Computed values

Task: estimate the HSE06 result for the (010) surface of InGaAlP3 [Cc] (17.8 Å film).
Answer: computed electronic band gap 1.93 eV

Task: estimate the evGW@r2SCAN result for BaHBrCl [Pm].
Answer: computed electronic band gap 8.35 eV

Q: What does r²SCAN give for the (11-20) surface of Nb2Ru [P-3m1] (4.5 Å film)?
A: The computed electronic band gap is 0.00 eV.

Task: estimate the HSE06 result for ZrCoGa2 [Cmcm].
Answer: computed electronic band gap 0.00 eV

Task: estimate the mTASK result for ordered Cs0.5Na2.5Bi [P3m1].
Answer: computed electronic band gap 1.64 eV

Task: estimate the HSE12s result for Pd3In [Pm-3m].
Answer: computed electronic band gap 0.00 eV

Task: estimate the LC-ωPBE result for W3Se4STe [P1].
Answer: computed electronic band gap 5.31 eV

Q: What does LDA give for a (110) slab of δ-LiAlO2 (5.5 Å slab)?
A: The computed electronic band gap is 3.84 eV.